Simulation summary

r2SCAN+rVV10 predicts that TiS2 [P63/mmc] has a ΔE_hull of 27 meV/atom, a cohesive energy of the solid of 5.18 eV atom⁻¹ and a mass density of 2.93 g/cc. In the lab, TiS2 (P-3m1) shows a cohesive energy of 4.94 eV per atom (heats of formation) and a density of 3.28 g/cm³.

r2SCAN+U gives rhombohedral LiCr2VO6 [R3, rhombohedral] a ΔE_hull of 56 meV/atom and a mass density of 4.46 g/cc.